Simulation summary

We ran r²SCAN+rVV10//rev-vdW-DF2 on the reaction Ru(EtCp)(dmpd)* → Ru(cyclo[C(CHCH3)CHCHCHCH])(dmpd)* + H* on Ru(0001) (dmpd: 2,4-dimethylpentadienyl) (remark: the same calculation in rev-vdW-DF2 missed its lab check) and found that its transition-state level on the energy profile, with the gas-phase reactant as zero is -1.60 eV.

When the dissociation of adsorbed NH3 to adsorbed NH2 and H on Ir(111) with 1.9 preadsorbed acetylacetonate ligands per nm² (1.61 nm² cell, acac: acetylacetonate) is calculated with rev-vdW-DF2 (remark: this method missed its lab check on clean surfaces' barriers; any barrier to entering the layer is left out), the transition-state level on the energy profile, with the gas-phase reactant as zero is -0.06 eV.

We ran rev-vdW-DF2 on the reaction MoO2Cl2* → MoOCl2* + O* on Mo(110) precovered with 5.3 H per nm² (1.12 nm² cell) (remark: this method missed its lab check on clean surfaces' barriers) and found that its transition-state level on the energy profile, with the gas-phase reactant as zero is -4.60 eV and its change in transition-state energy from the clean surface, with both energies relative to the gas is 0.10 eV.

We ran RPBE//rev-vdW-DF2 on the Cl-transfer step from adsorbed SiHCl3 to the Rh(111) surface, SiHCl3* → SiHCl2* + Cl* (remark: it probably has a faster way to split) and found that its transition-state level on the energy profile, with the gas-phase reactant as zero is 1.17 eV.

When the reaction Cu(hfac)(vtms)* → Cu(vtms)* + hfac* on Al-terminated θ-CuAl2(001) precovered with 21.9 Cu per nm² (1.83 nm² cell, hfac: hexafluoroacetylacetonate, vtms: vinyltrimethylsilane, SiC5H12) is calculated with rev-vdW-DF2 (remark: this method missed its lab check on clean surfaces' barriers; the saddle has no imaginary mode on a rigid slab; the surface itself rearranges; counts from the reactant's rearranged layer; the layer is metastable), the transition-state level on the energy profile, with the gas-phase reactant as zero is -2.02 eV.

We ran optB88-vdW//rev-vdW-DF2 on the reaction Ti(CH3)2Cp2* → Ti(CH3)Cp2* + CH3* on Si-terminated C54-TiSi2(111) precovered with 8.8 Si per nm² (simulation cell of 1.82 nm² in the surface plane) (remark: the same calculation in rev-vdW-DF2 missed its lab check on clean surfaces' barriers; the search may have missed a lower arrangement of the layer) and found that its transition-state level on the energy profile, with the gas-phase reactant as zero is -0.77 eV and its change in transition-state energy from the clean surface, with both energies relative to the gas is -0.15 eV.

When the elementary step cyclo[CH2CH2CH2CH2CHCH]* → cyclo[CH2CH2CH2CHCHCH]* + H* on the Cu(111) surface is calculated with RPBE//rev-vdW-DF2, the transition-state level on the energy profile, with the gas-phase reactant as zero is 1.87 eV.

When the reaction N2* → 2 N* on Si-terminated tetragonal MoSi2(112) precovered with 16.9 Si per nm² (simulation cell of 1.24 nm² in the surface plane) is calculated with r²SCAN+rVV10//rev-vdW-DF2 (remark: the same calculation in rev-vdW-DF2 missed its lab check on clean surfaces' barriers; the layer has a lower arrangement that the search missed; the surface itself rearranges; counts from the reactant's rearranged layer), the transition-state level on the energy profile, with the gas-phase reactant as zero is 0.42 eV and the change in transition-state energy from the clean surface, with both energies relative to the gas is -0.52 eV.